Task: estimate the rev-vdW-DF2 result for CCHCHCHC* → CHCHCHC* + C* on Ru(101̄1).
Answer: stretched C–C distance of the dissociating bond in the transition state 2.12 Å, imaginary frequency of the transition state (magnitude, rigid slab) 363 1/cm, net charge on the adsorbate at the saddle point (Bader partitioning) -1.27 e and ZPE correction to Ea,fwd -0.07 eV

Task: estimate the PBE0-D3(BJ)//ωB97X-D3(BJ) result for gaseous InBr3(CO) (name: tribromo(carbonyl)indium) (remark: not checked against measurements).
Answer: vertical ionization potential 10.12 eV, adiabatic IE 9.69 eV, vertical first electron affinity 0.89 eV, EA_ad (anion is a loosely bound fragment complex) 2.24 eV and VDE of the anionic complex of weakly interacting fragments 3.36 eV

Task: estimate the transition-state theory on rev-vdW-DF2//r2SCAN+rVV10 result for the reaction [C4H10O2Si]H* + MoCl5 → [C4H10O2Si]MoCl4* + HCl at a full inhibitor layer of butyltrihydroxysilane (bound by Si(nBu)(OH)3 + H* → SiC4H11O2* + H2O; 2.8 per nm²) on OH-terminated amorphous SiO₂ (4.1 OH nm⁻²) (1.45 nm² slab cell, gas phase at 10 Pa) (remark: not checked against measurements; an unconfirmed saddle; one patch of a glass that a learned potential made; the slab has a lower form; with estimated vibrations).
Answer: Arrhenius activation energy at 400 °C, relative to the adsorbed state 0.96 eV, log10(k/s⁻¹) from the adsorbed state at 400 °C 6.0, log10(k_rev/s⁻¹) at 400 °C 8.6 and log10 of the reaction probability at 400 °C -4.6

Task: estimate the LAK on r2SCAN geometries result for an In atom (with a share of the trapped electrons; neighbours O at 2.06, 2.10, 2.24 and 2.60 Å; nearest metal In at 2.78 Å; 4.71 Å from the defect) at interstitial H (charge -1; as a hydroxyl; nearest metals Zn at 2.3 Å, Zn at 2.6 Å, In at 2.9 Å, In at 3.0 Å and In at 3.3 Å) in reduced-density amorphous InGaZnO₄ (ρ = 5.24 g cm⁻³) (remark: such values missed their lab check, which had only other elements; a learned potential made the glass; metals trap two of the electrons, and in HSE06 such forms are almost never as stable as charge +1; the sign means little, as η is near 1).
Answer: quadrupole coupling constant C_Q of ¹¹⁵In -233 MHz and EFG tensor asymmetry 0.93

Task: estimate the RPBE result for the Σ27 (552)[1-10] symmetric tilt grain boundary in bcc Mo (remark: the same calculation in r2SCAN missed its lab check).
Answer: grain boundary energy 1.987 J/m²

Q: What does HISS give for an O vacancy holding two H in amorphous In-Ga oxide (In:Ga = 2:1) (remark: a learned potential made the glass; not checked against measurements)?
A: The standard deviation of the (+2/0) charge transition level over sites is 0.19 eV and the std. dev. of ε(+2/0) across sites, each charge state taken after any hop to lower energy is 0.22 eV.

Q: What does PBEsol ΔSCF on r2SCAN geometries give for a defect pair of a substitutional nitrogen impurity at the oxygen site and hydrogen in an interstitial position in cubic diindium trioxide (charge 0, atom: O with 4 In at 2.11 to 2.28 Å, 2.8 Å from the defect) (remark: such values missed their lab check)?
A: The ΔBE(O 1s) vs. defect-free bulk is -0.19 eV.

Task: estimate the r2SCAN+rVV10//rev-vdW-DF2 result for decomposition of adsorbed CHNH₂ to adsorbed NH₂ and adsorbed CH on Al/Ir-terminated IrAl(110) (remark: the same calculation in rev-vdW-DF2 missed its lab check).
Answer: Ea from the adsorbed reactant 1.24 eV

Q: What does rev-vdW-DF2 give for Al(C₂H₅)₂(acetylacetonate) adsorbed on Al/Rh-terminated RhAl(110) (acac: acetylacetonate) (remark: this method missed its lab check on binding energies)?
A: The harmonic ΔG_ads at 200 °C, 10 Pa is -0.03 eV, the harmonic ΔG_ads at 300 °C, 10 Pa is 0.33 eV and the harmonic ΔG_ads at 400 °C, 10 Pa is 0.67 eV.

Q: What does PBEsol + Boltzmann transport with a constant mean free path give for Ta₂Si (ditantalum silicide) in I4/mcm, #140 (crystal structure from r2SCAN) (remark: not checked against measurements)?
A: The transverse Lorentz-force magnetoresistance Δρ/ρ (mean over three axes, B × MFP = 100 T nm) is 3.0 %, the transverse Lorentz-force magnetoresistance Δρ/ρ (mean over three axes, B × MFP = 1000 T nm) is 68 %, the orbital Δρ/ρ (B ∥ I, three-axis average, Bℓ = 100 T nm) is 1.6 % and the orbital Δρ/ρ (B ∥ I, three-axis average, Bℓ = 1000 T nm) is 27 %.

Q: What does r2SCAN + Kubo-Greenwood on PBEsol geometries give for randomly placed B atoms on N sites in HfN in Fm-3m (12.0 per 100 lattice sites, or 24% of the N sites, atoms at rest, averaged over directions) (remark: not checked against measurements)?
A: The ρ0 is 25.7 uOhm cm and the residual electrical resistivity normalized by defect concentration is 2.1 μΩ cm per % of sites.

Q: What does r2SCAN+rVV10 give for HCOOH on 4H-polytype SiC(0001) whose top Si atoms each carry one OH (intact molecule, surface coverage 1.02 nm^-2) (remark: not checked against measurements; an idealized termination)?
A: The E_ads (negative for stable adsorption) is -0.63 eV.